Experiment gives undoped Al (Fm-3m) a band gap of 0 eV (a metal, no gap). We ran RPBE on rescaled r2SCAN geometries on an unsupported nanowire of diameter 0.59 nm with its axis along [111], made of Al (Fm3̄m) (12 atoms per unit cell) (remark: partly reconstructed from the ideal cut) and found that its calculated Eg is 0.32 eV.